DFT results

a single Zr adatom on Ag(111) / r2SCAN+rVV10 / nearest Ag neighbor distance at the minimum-energy binding site: 2.70 Å / height above the topmost atom of the clean surface at the most stable adsorption site: 2.04 Å / Bader charge at the most stable site: 0.98 e / absolute value of the Hirshfeld-projected spin moment on the adatom, most stable site: 1.83 μB